Calculated properties

BaMg2Si2 (I4/mmm) / DFT (PBEsol) / resistivity ρ at 300 K 44.0 micro-ohm cm
ZrGe2 (Cmcm) / DFT (PBEsol) / resistivity ρ at 300 K 27.6 micro-ohm cm [expt.: resistivity = 126 μΩ cm (298 K)]
CaNiGe₂ (Cmcm) / r2SCAN meta-GGA / resistivity ρ at 300 K 21.9 micro-ohm cm
HgPb4 (R-3m) / r2SCAN meta-GGA / resistivity ρ at 300 K 38.8 micro-ohm cm
V6GaC4 (Cmcm) / DFT (PBEsol) / resistivity ρ at 300 K 46.6 micro-ohm cm
La₃Pd₅ (Cmcm) / r2SCAN meta-GGA / resistivity ρ at 300 K 64.5 micro-ohm cm
Nd₂Pt₄Al₃ (Cmce) / r2SCAN meta-GGA / resistivity ρ at 300 K 80.7 micro-ohm cm
CaPr₂Si₂ (P4/mbm) / r2SCAN meta-GGA / resistivity ρ at 300 K 68.2 micro-ohm cm